[PBEsol (partly with r²SCAN force constants) + T-matrix and Boltzmann transport] 4H-carborundum, zirconium atom occupying a carbon lattice site, polytype 4H, C k-site, q = +1, 1 unpaired e⁻, Zr relaxed off-site, carrier scattering excluded, N_def = 1E20/cm³, directional avg. (remark: the same calculation in r2SCAN missed its lab check on dopants that give free carriers; the defect's scattering is probably a little low; leaves out scattering by the defect's spin or reorientation; from a small supercell, whose images affect the defect strongly): κ_L (300 K, boundary MFP 20 nm) = 19.1 W/(m K), κ_L (300 K, boundary MFP 100 nm) = 33.3 W/(m K), κ_L (300 K, boundary MFP 1000 nm) = 52.9 W/(m K)